PET-MAD-S 1.6 (machine-learned potential) run on Nb₃C₂ in C2/m, no. 12 finished: mean atomic volume = 13.2 Å³/atom
PET-MAD-S 1.6 (machine-learned potential) run on RbBa2O6At in R-3 finished: mean atomic volume = 18.3 Å³/atom
DSH run on InAl3N4 in P3m1 finished: theoretical E_gap = 3.05 eV
DFT-PBEsol run on Pb₂SnSTe₂ in Imm2, no. 44 (remark: doubtful: it relaxed to a cell whose proportions differ from the given one's by over 8%) finished: mean atomic volume = 30.0 Å³/atom
TPSSh run on GeCO₂Cl in C2/m, no. 12 finished: theoretical E_gap = 3.43 eV
r²SCAN+SOC run on 1T-PtTe₂, +1.5% shear strain between [1-100] and [11-20] finished: electronic DOS in a window of about ±0.2 eV centered on the Fermi energy = 0.388 states/eV per atom, average electron speed at the Fermi level = 4.853 10⁵ m/s, energy difference ΔE with respect to the unstrained lattice = 0.892 meV atom⁻¹, shear stress τ = 0.730 GPa
r²SCAN+SOC run on YCuZn in Cmcm finished: enthalpy of formation = -0.33 eV atom⁻¹
DFT-PBEsol run on Cu5Si in P-62m, -1% uniaxial strain along [11-20] finished: mean atomic volume = 11.4 Å³/atom
DFT (r2SCAN) run on La₂Rh in R3̄m, no. 166, -0.8% biaxial strain in the (0001) plane finished: electronic DOS in a window of about ±0.2 eV centered on the Fermi energy = 1.032 states/eV per atom, average electron speed at the Fermi level = 3.537 10⁵ m/s, energy difference ΔE with respect to the unstrained lattice = 0.381 meV atom⁻¹, average of the two in-plane principal stresses (tension taken as positive) = -0.389 GPa
N12 run on NaPS₂ in C2/c, no. 15, on the lattice of NaAsS2 (remark: without LO-TO splitting) finished: maximum zone-center phonon frequency (no LO-TO splitting) = 485 1/cm
DFT (r2SCAN) run on Ba₃Br₂Cl₄ in Amm2, no. 38 finished: mean high-frequency relative permittivity = 3.153, n_avg (long-wavelength limit, mean over directions) = 1.776
DFT (LDA) run on ScGeSbTe₄ in R3m, no. 160 finished: electronic DOS in a window of about ±0.2 eV centered on the Fermi energy = 0.122 states/eV per atom, arithmetic mean of the Voigt and Reuss shear moduli = 27.66 GPa, Young's modulus (Voigt–Reuss–Hill average) = 68.42 GPa, elastic modulus C11 = 84.03 GPa, elastic modulus C12 = 23.45 GPa, elastic modulus C13 = 29.11 GPa
DFT-PBEsol run on Zr2Mo3Al in R-3m finished: elastic modulus C33 = 293.4 GPa, elastic modulus C44 = 57.83 GPa, Drude ħω_p (rms average over x, y and z) = 5.003 eV, ωp (basal plane) = 5.529 eV, intraband plasma energy for polarisation parallel to the c axis = 3.736 eV, in-plane ρλ product = 7.949 10⁻¹⁶ Ω m²
MACE-MPA-0 (machine-learned potential) run on FeB-type HfSi, +1.5% biaxial strain in the (100) plane finished: lowest zone-center optical phonon frequency (negative if imaginary) = 83.52 1/cm
hybrid DFT (HSE06) run on LiRbKSb in F-43m finished: mean atomic volume = 37.4 Å³/atom
DFT-PBEsol run on Ru₃IrGa₄ in Im3̄m, no. 229 finished: S-wave velocity of the polycrystalline material = 2.908 km s⁻¹, Debye temperature (elastic) = 407.3 K